Computed values

trigonal Mn3Te2Se4 (P3m1) was studied in r2SCAN+rVV10, where its formation energy equals -0.58 eV atom⁻¹.
CaCuSi4O10 (P4/ncc) was studied in r2SCAN+U, where its formation energy equals -2.90 eV atom⁻¹.
Within r2SCAN, tetragonal BaPdZnGe2 (I-4m2) is found to have a formation energy of -0.56 eV atom⁻¹.
Within r2SCAN, orthorhombic Sc2CuGa3 (Fmmm) is found to have a formation energy of -0.60 eV atom⁻¹.
Within r2SCAN+U, trigonal Tl3MnV2F9 (P-3m1) is found to have a formation energy of -2.60 eV atom⁻¹.
Within r2SCAN, trigonal IrPt2 (P-3m1) is found to have a formation energy of 0.06 eV atom⁻¹.
hexagonal Ba3CrS5 (P63/mcm) was studied in r2SCAN, where its formation energy equals -1.86 eV atom⁻¹.
Within r2SCAN, orthorhombic Li2CuBr2Cl (Cmc21) is found to have a formation energy of -1.36 eV atom⁻¹.
Within r2SCAN, orthorhombic Mn5Sb (Cmmm) is found to have a formation energy of -0.06 eV atom⁻¹.
Within r2SCAN+rVV10, monoclinic C14H16O3 (P21/m) is found to have a formation energy of -0.19 eV atom⁻¹.
Within r2SCAN+rVV10, Rb2ZnSnBr6 (R-3) is found to have a formation energy of -1.33 eV atom⁻¹.
monoclinic KLiNbBr6 (C2/c) was studied in r2SCAN+rVV10, where its formation energy equals -1.38 eV atom⁻¹.
Within r2SCAN, monoclinic CaPu4O12 (C2/m) is found to have a formation energy of -2.85 eV atom⁻¹.
Within r2SCAN, monoclinic V5Ni2Rh5 (C2/m) is found to have a formation energy of -0.31 eV atom⁻¹.
Within r2SCAN, monoclinic NaTl2BiF6 (P21/c) is found to have a formation energy of -2.38 eV atom⁻¹.
monoclinic B3S3Br3 (P21/c) was studied in r2SCAN+rVV10, where its formation energy equals -0.55 eV atom⁻¹.